First-principles data

compound  space group  case  method  remark  result
one Cr atom on free-standing monolayer 1T-ZrS2 with one S vacancy in the upper face  -  -  r2SCAN+rVV10  this method missed its lab check  energy relative to the free atom (at the transition state for passing through) -0.67 eV; energy relative to bulk Cr (at the transition state for passing through) 3.08 eV; energy relative to an adatom on the pristine sheet (at its deepest site) -0.03 eV; energy relative to an adatom on the pristine sheet (at the transition state for passing through) 2.10 eV
BN  F-43m  vacancy of B, net spin 2 μB at charge -1 and 1 μB at charge -2  DD-r2SCAN  such values missed their lab check  vertical emission energy if radiative (electron capture at charge -1) 2.89 eV; vertical photoionization energy (electron release from charge -2) 3.98 eV; vertical emission energy if radiative (hole capture at charge -2) 2.70 eV; vertical photoionization energy (hole release from charge -1) 3.79 eV
YF3 surface with (010) orientation  -  reaction Y* + F* + HBr(g) → YBr* + HF(g) at a top Y atom (originally bonded to 8 F), 1.66 nm² surface cell  rev-vdW-DF2//r2SCAN+rVV10  not checked against measurements  reaction energy of the ligand's uptake 0.15 eV
amorphous Hf2Si2O5N2  -  one He atom, at one cell's bottleneck, in a ring of 3 Hf, 2 Si, 2 N and 3 O atoms, centred 1.93 Å from the nearest atom of the undisturbed glass, closest contact He to O 2.08 Å  r2SCAN+rVV10  not checked against measurements; a learned potential made the glass  barrier to permeation (highest point of the easiest path through the glass, relative to the free gas) 0.85 eV; barrier to diffusion (highest point of the easiest path through the glass, relative to the lowest site) 0.86 eV; zero-point correction to the barrier to permeation 0.06 eV
clean Ru(0001)  -  ordered monolayer of the phosphonic acid C10H6F17O3P (R-PO(OH)2 → RPO3H* + ½ H2, R = 1H,1H,2H,2H-perfluorodecyl), areal density 2.27 nm⁻², 1-molecule supercell  r2SCAN+rVV10 on rev-vdW-DF2 geometries  not checked against measurements  reaction energy per molecule (from the uncoated surface and the gas, negative if favourable) -2.62 eV; work function of the uncoated surface 5.16 eV
freestanding (100)-oriented film of rocksalt ZnO (Fm-3m, 8 cation layers thick)  -  2×2 supercell, 2 HF adsorbed on each surface per 36 Å² cell  r2SCAN+rVV10  not checked against measurements  mean cation Bader charge in cation layer 1 (counted from the surface, mean of both faces) 1.33 e; mean cation Bader charge in cation layer 2 (counted from the surface, mean of both faces) 1.33 e; mean cation Bader charge in cation layer 3 (counted from the surface, mean of both faces) 1.32 e; mean cation Bader charge in cation layer 4 (counted from the surface, mean of both faces) 1.32 e
polar orthorhombic (Pca21) Hf0.5Zr0.5O2 with Al on 6.25% of the cation sites and Cl on 3.12% of the anion sites  -  stress-free, one quasi-random Hf15Zr15Al2O62Cl2 cell, single domain, axis 1 the long one and 3 along the polarization as counted from fluorite  DFT (PBEsol)  not checked against measurements  piezoelectric constant d33,f of a clamped film (along c) -5.27 pm/V
amorphous indium-gallium oxide (1:1 In:Ga)  -  O atom (neighbours Ga at 1.86 Å (which has 4 O), Ga at 1.93 Å (4 O), In at 2.15 Å (5 O); 2.95 Å from the defect) at an O vacancy with one H 3.2 Å away (charge 0; as H on metal; the missing O was bonded to 1 In and 2 Ga; the metals nearest to the vacant site are In at 1.6 Å, Ga at 2.0 Å, Ga at 2.7 Å, Ga at 3.5 Å and In at 3.7 Å)  HSE06 on r2SCAN geometries  not checked against measurements; a learned potential made the glass; this form is never the stable one in HSE06  isotropic ¹⁷O hyperfine coupling -43.9 MHz; principal ¹⁷O hyperfine value (smallest in size) -32.8 MHz; principal ¹⁷O hyperfine value (middle in size) -33.2 MHz; principal ¹⁷O hyperfine value (largest in size) -65.6 MHz